* iridium (space group Fm-3m), [1-10] step on the (110) surface, non-reconstructed (7 7 -1) vicinal slab, 1 ML step height, 13.4 Å terrace width: LDA on rescaled PBEsol geometries (remark: rough, as it depends on the slab's thickness; such dipoles came out smaller than the few measured ones) step dipole moment per period (positive if it lowers the work function) -0.034 D